Computed values

splitting of chemisorbed Al(CH3)2ClF into adsorbed Al(CH3)2F and a chlorine adatom on Al-terminated Al3Ta(110) by rev-vdW-DF2 (remark: this method puts whole depositions too far uphill) => ΔE of reaction with adsorbates at infinite separation 0.02 eV